First-principles data

PBEsol+DMFT run on W₂CrRuN₄ (space group P3m1, no. 156) finished: calculated energy gap = 0.0 eV